Simulation summary

Compound; Case; Method; Remark; Hafnium 4f7/2 ionisation energy referred to the adsorbate-free surface's vacuum level after calibration against a single measured line [eV]
hydroxylated m-HfO2(-111) slab with 2.3 singly coordinated and 2.3 bridge-bonded OH groups per nm² of surface; "Hf atom (in C9H24HfN3O3; bonded to 3 N, and to 2 O of the surface) of the adsorbed product of the step O-Hf(NEtMe)3* + O3 → O-Hf(NEtMe)2(NMeCHMe-OOOH)* (earlier: Hf(NEtMe)4 binds at O-H and loses NEtMe as HNEtMe), coverage 0.76 × 10¹⁴ cm⁻²"; r2SCAN ΔSCF on r2SCAN+rVV10 geometries; "its lab check passed, but had no case like this; its calibration, in a metal, may not carry over; the product may have lower forms; less sure for a transition metal in a compound"; 20.83